Calculated properties

V₄CN₃ (P3m1), at a pressure of 1.5 GPa; optB88-vdW; calculated bandgap energy 0.0 eV
BiSb3Se2Te4 (Cm), +2.25% uniaxial strain along [010]; HSE06@PBE (remark: doubtful: the step to a band edge, which was taken from another method's bands, may not hold here); calculated bandgap energy 0.0 eV
BiAgO₂ (R3̄m); HSEsol; calculated bandgap energy 1.8 eV
InGaO3 (Cm), +2.25% shear strain between [010] and [100]; AM05; calculated bandgap energy 0.9 eV [experimental value: unstrained InGaO3 (β-Ga2O3 type, C2/m): band gap = 3.3 eV (approximate)]
ZrCl₄ (P2/c), at a pressure of 8 GPa; r2SCAN+D3(BJ); calculated bandgap energy 3.3 eV
Nb₃CS₂ (P3̄m1); DFT (PBE); calculated bandgap energy 0.0 eV
CsLi3S2 (P-3m1), -1% biaxial strain in the (0001) plane; DFT (PBE); calculated bandgap energy 2.7 eV
AlScN₂ (P3m1), at a pressure of 15 GPa; GW (G₀W₀@PBEsol); calculated bandgap energy 3.2 eV
Ge3Si3N8 (Pm), -0.8% biaxial strain in the (010) plane; DFT (r2SCAN); calculated bandgap energy 4.0 eV
trigonal Cr₂NaK₃O₈, uniaxially strained by -2% along [0001]; hybrid DFT (HSE06); calculated bandgap energy 4.3 eV
Na₆PBi (R3̄m), +3.6% biaxial strain parallel to (0001), zero out-of-plane strain; DFT (PBE); calculated bandgap energy 0.0 eV
Li₃SbTe₄ (I4̄2m); HSE06@PBE; calculated bandgap energy 1.3 eV
WSi₂O₆ (C222); hybrid DFT (HSE06); calculated bandgap energy 1.9 eV
ZrHfO₄ (P2₁/m), -1.5% equibiaxial strain in (010); WC; calculated bandgap energy 4.1 eV
PtRbCsI₆ (F4̄3m), -2.4% equibiaxial strain in (111); HSE06@PBE; calculated bandgap energy 1.1 eV
LaTiO2S (P4/mmm); DFT (PBEsol); calculated bandgap energy 0.0 eV
Cd₂SSe (P3m1), 50% unlike-species pairs, P3m1 ordering; PBE0@PBE; calculated bandgap energy 2.3 eV
Ni₃MnF₈ (P2/m); hybrid DFT (HSE06); calculated bandgap energy 4.1 eV
SnZrSSe₃ (P3m1), +2% equibiaxial strain in (0001); DFT (PBE); calculated bandgap energy 0.4 eV
Co₂WMoTa₄ (P4/mmm); WC; calculated bandgap energy 0.0 eV
Sn₃SiO₈ (Pmmm); HSE06@PBE; calculated bandgap energy 3.0 eV
Ni₄Ti₃ (R3̄); DFT (LDA); calculated bandgap energy 0.0 eV
TaCu (Pm3̄m); hybrid DFT (HSE06); calculated bandgap energy 0.0 eV
ZrTiSi2 (Pmmm); LAK; calculated bandgap energy 0.0 eV